Calculated properties

We ran DFT (r2SCAN) on orthorhombic Bi2CaO4 (Pnma, #62) and found that its volume is 16.0 Å³/atom.
We ran DFT (r2SCAN) on HfSn2 (P6222) and found that its permittivity at 633 nm (ε1) is -0.27 and its permittivity at 633 nm (ε2) is 26.
We ran DFT (r2SCAN) on monoclinic AuSb (Cm, #8) and found that its interband ε2 (0.5 eV) is 117, its interband ε2 (0.75 eV) is 105, its interband ε2 (1 eV) is 102, its interband ε2 (1.25 eV) is 68, its interband ε2 (1.5 eV) is 49 and its interband ε2 (2 eV) is 25.
We ran r2SCAN+rVV10 on NaSeO2 (P2/c) and found that its energy of formation is -1.31 eV/atom.
When tetragonal Zn2NbHf (P4/mmm, #123) is calculated with DFT (r2SCAN), the states at the Fermi level per eV per atom of its element (Hf 5d) is 0.81, the states at the Fermi level per eV per atom of its element (Nb 4d) is 0.87 and the states at the Fermi level per eV per atom of its element (Zn 3d) is 0.014.
We ran DFT (r2SCAN) on SrCaGa2N2 (P4mm) and found that its unscreened plasma energy of free electrons is 3.67 eV, its least unscreened plasma energy over polarisations is 1.94 eV, its lowest plasmon is 12.44 eV, its interband onset is 0.68 eV, its sunlight absorbed by an opaque piece is 57 % and its daylight through a 10 nm film is 59 %.
When tetragonal In5PdSc (P4/mmm, #123) is calculated with DFT (r2SCAN), the states at the Fermi level is 0.38 per eV per atom.
When trigonal Rh5Co (P-3m1, #164) is calculated with DFT (r2SCAN), the site moments (Co) is 2.19 μB.
We ran DFT (r2SCAN) on Sn2GeF8 (C2/m) and found that its r2SCAN gap without the coupling is 4.18 eV.
We ran DFT (r2SCAN) on tetragonal GaPd2La5 (I4/mcm, #140) and found that its absorption of a small sphere in water (400 to 700 nm) is 23 μm²/μm³ and its absorption of a small sphere in water (700 to 1350 nm) is 4.3 μm²/μm³.
We ran r2SCAN+rVV10 on triclinic C11H14N2OS (P-1, #2) and found that its mean Bader basin volume (C) is 9.3 Å³, its mean Bader basin volume (H) is 6.0 Å³, its mean Bader basin volume (O) is 18.2 Å³, its mean Bader basin volume (N) is 13.5 Å³ and its mean Bader basin volume (S) is 30.3 Å³.
We ran r2SCAN+U on BiCrIrO6 (P42nm) and found that its volume is 11.6 Å³/atom.